Simulation summary

| compound | space group | case | theory | remark | result |
|---|---|---|---|---|---|
| tungsten nitride (WN) | Pm-3m | - | PBEsol | - | density of states N(E) averaged over approximately E_F ± 0.2 eV 0.288 states/eV per atom; directionally averaged bare plasma frequency 5.627 eV; (ρλ)_avg over directions 10.79 10⁻¹⁶ Ω m² |
| Zr3In2Zn intermetallic | P4/mmm | - | PET-OMat-S (machine-learned potential) | - | heat of formation -0.3 eV atom⁻¹ |
| aluminum silver indium oxide (AlAg2InO4) | P-3m1 | - | LDA | - | theoretical band gap 0.7 eV |
| Zr2VSe3Te3 | P3m1 | - | rVV10 | - | atomic volume 27 Å^3/atom |
| cadmium zinc oxide (Cd5ZnO6) | P-4m2 | - | PBEsol | - | heat of formation -1.0 eV atom⁻¹ |
| In4SiGeS2Te4 | Amm2 | 0.5 GPa | PBEsol | - | atomic volume 25 Å^3/atom |
| cesium rubidium cadmium phosphide (CsRbCd2P2) | P4mm | (001) biaxial strain, ε = +1.6% | r2SCAN | - | lowest optical phonon frequency at Γ (imaginary shown as negative) 59.99 cm^-1 |
| strontium telluride (Sr4Te3) | R-3m | uniaxially strained by -2% along [11-20] | r2SCAN | without LO-TO splitting | highest phonon wavenumber at q = 0 (without LO–TO splitting) 153 cm^-1 |